rutile niobium dioxide / optB86b-vdW (remark: doubtful: it includes the strain energy of another functional's geometry) / enthalpy of formation -2.76 eV per atom; vs experiment: formation enthalpy = -797 kJ/mol, or -2.75 eV/atom (rutile type)
Hg2Cd (I4/mmm) / rev-vdW-DF2 / cell volume per atom 24.9 Å³ per atom
hcp Pt (P63/mmc) / PBEsol (remark: doubtful) / DOS within ~0.2 eV of E_F 1.940 states/eV per atom
W₃MoSe₈ (P6̄m2), in the W₃MoS₈ lattice / rev-vdW-DF2 / conduction-band effective mass 0.35 mₑ
CoAgCu₃ (Imm2), -1.5% strain along the [010] axis, no transverse cell relaxation / EAM (force field) (remark: doubtful: it relaxed to a cell whose proportions differ from the given one's by over 8%) / ΔE vs. the undeformed cell 1.556 meV/atom / σ (uniaxial, tension positive) -2.574 GPa
HfTaB2 (P4/mmm), on the lattice of HfTaC2 / LDA / DOS within ~0.2 eV of E_F 0.277 states/eV per atom / mean Fermi speed 8.393 10⁵ m/s
CoPd₃Ni₂Si₃ (I4̄m2) / SevenNet-l3i5 (machine-learned potential) / enthalpy of formation -0.13 eV per atom
GdCuInO₄ (I4mm), pressure: 2 GPa / PBEsol / magnetic moment 1.00 μB per atom
W3Mo2 (Fmmm), -3% biaxial strain in the (001) plane / PBE (remark: doubtful) / ΔE vs. the undeformed cell 50.05 meV/atom
RhAl3 (Pm-3m) / MACE-MPA-0 (machine-learned potential) (remark: without LO-TO splitting) / ω_max(Γ) 339 cm⁻¹
Al₃P₂As (Pmm2), [001], [100] shear strain component = +2.4% / HSE06@PBE / calculated energy band gap 1.94 eV
NaInClI (R3m), pressure: 2 GPa / PBE / calculated lowest direct bandgap 2.533 eV